Simulation summary

At the LAK level, the neutral point defect Va_Ta (3-fold site) in Ta8C5 (R-3m) (tantalum-rich, 26 atoms/cell) (remark: doubtful: it includes the strain energy of another functional's geometry) shows a formation energy of 2.71 eV.
At the DFT (PBEsol) level, the neutral point defect Pt_Mg in LiMgPt4 (P-6) (pure-element reservoirs, 36-atom supercell) shows a formation energy of 1.79 eV.